Computed values

| formula | space group | case | functional | remark | CBM depth below vacuum [eV] | lab value |
|---|---|---|---|---|---|---|
| trigonal In3AlAs2Sb2 (11-20) | P3m1 | 4.4 Å thick layer | HSE06 | - | 3.43 | - |
| rhombohedral RbNbCl6 (11-20) | R-3m | 19.2 Å thick layer | HSE12s | - | 5.08 | - |
| RbSbS2 | P-1 | (010) surface, 9.2 Å film | PBEsol | - | 3.20 | - |
| Mg2Zn3Se5 | I-4m2 | (100) surface, 8.1 Å film | HISS | - | 3.33 | - |
| rhombohedral lithium niobite (11-20) | R3m | 7.2 Å thick layer | r2SCAN+D3(BJ) | - | 2.68 | - |
| tetragonal Na2LiPSe4 (100) | I-4 | 14.2 Å thick layer | PBEsol | - | 4.04 | - |
| VCdI4 | - | neutral V-on-I antisite (next to 1 Cd and 2 V) in a sheet, 36-atom cell | PBEsol | doubtful | 4.27 | - |
| monoclinic RbK4F5 (110) | C2/m | 10.8 Å thick layer | MS0 | - | 0.75 | - |
| Al2BP2As | P3m1 | (11-20) surface, 5.5 Å film | HSE06 | - | 5.14 | - |
| orthorhombic CdHg2S3 (100) | Imm2 | 12.4 Å thick layer | r2SCAN | - | 4.90 | - |
| RbNaCdO2 | - | (001)-oriented film, ~7 Å thick, indexed on the ordered crystal's axes, outermost Rb replaced by Tl | HISS | - | 1.82 | - |
| trigonal MoZnInF6 (11-20) | P312 | 5.5 Å thick layer | r2SCAN+rVV10 | - | 3.18 | - |
| monoclinic strontium titanium trioxide (010) | P21/m | 7.7 Å thick layer | HSE12s | - | 1.14 | SrTiO3 (perovskite, Pm-3m): electron affinity 4.1 eV |
| hexagonal caesium manganese bromide (10-10) | P63/mmc | 6.5 Å thick layer | HISS | not the ground state | 1.47 | - |
| hexagonal BaCaS2 (11-20) | P63/mmc | 10.4 Å thick layer | HSE06 | - | 1.47 | - |
| Ga2Al2NP3 | Cm | (010) surface, 3.7 Å film | LDA | - | 3.74 | - |